Calculated properties

With PBEsol, we obtain for Co3 Ta1 Ti4 (P4/mmm, tetragonal) (-0.8% uniaxial strain along [110]) a density of electronic states g(E) within roughly 0.2 eV on either side of the Fermi level of 1.042 states/eV per atom, an E<sub>strain</sub> of 0.403 meV/atom and a uniaxial tensile stress (negative in compression) of -1.077 GPa.
With PBEsol, we obtain for YAg2In4 (P4/mmm) (on the lattice of ScAg2In4) a density of electronic states g(E) within roughly 0.2 eV on either side of the Fermi level of 0.367 states/eV per atom.
Calculations on Mg1 Ta1 Zn2 (Fm-3m, cubic) with TPSS yield a density of electronic states g(E) within roughly 0.2 eV on either side of the Fermi level of 0.893 states/eV per atom and an average Fermi velocity of 3.202 10⁵ m/s.
Calculations on Si1 Ti1 (P4/mmm, tetragonal) with MS2 (remark: doubtful) yield a density of electronic states g(E) within roughly 0.2 eV on either side of the Fermi level of 0.464 states/eV per atom.
With optB88-vdW, we obtain for W2B (I4/mcm) (+0.75% biaxial strain in the (110) plane) a density of electronic states g(E) within roughly 0.2 eV on either side of the Fermi level of 0.575 states/eV per atom.
Calculations on Pd3Bi (Pmmn) with PBEsol yield a density of electronic states g(E) within roughly 0.2 eV on either side of the Fermi level of 0.504 states/eV per atom.
Calculations on Ni4 Pt1 Ti1 (F-43m, cubic) with r²SCAN+SOC yield a density of electronic states g(E) within roughly 0.2 eV on either side of the Fermi level of 0.920 states/eV per atom.
With HISS+SOC, we obtain for BaAgSi3 (I4mm) a density of electronic states g(E) within roughly 0.2 eV on either side of the Fermi level of 0.167 states/eV per atom.